Computed values

Within r²SCAN, Ca<sub>2</sub>P<sub>2</sub>O<sub>7</sub> (C2/m) is found to have a strongest infrared line wavenumber of 1077 cm^-1, an intensity of the strongest IR band of 1778 km/mol, a total IR intensity of 8427 km/mol and a highest LO frequency of the IR-active modes of 1217 cm^-1. TlAcI (R-3m) (at T = 300 K) was studied in r2SCAN+rVV10, where its median mean free path of heat-carrying phonons equals 34 nm, its median v<sub>g</sub> of heat-carrying phonons equals 1.1 km/s and its median relaxation time τ of the heat carriers equals 27 ps. Within r²SCAN, La<sub>2</sub>MgSiO<sub>6</sub> (R-3) (at T = 600 K) is found to have a median mean free path of heat-carrying phonons of 1.6 nm, a median v<sub>g</sub> of heat-carrying phonons of 2.9 km/s and a median relaxation time τ of the heat carriers of 0.73 ps. Within HSE06, the F 1s XPS peak of CaF<sub>2</sub> (Fm-3m) is found to have a binding energy relative to the valence band maximum of 679.07 eV.